Calculated properties

Q: What does PBEsol give for Si: silicon with 3 P added and 4 Si removed, in charge state +1, structure 10b690?
A: The energy from the start is -1.49 eV.